{"compound": "hexagonal CaNi2Zn3(20-21)", "space_group": "P6/mmm", "system": "NSP calculation", "method": "DFT (r2SCAN)", "E_vac − EF [eV]": 4.00}
{"compound": "orthorhombic Co2Si(100)", "space_group": "Pnma", "method": "DFT (r2SCAN)", "E_vac − EF [eV]": 4.43}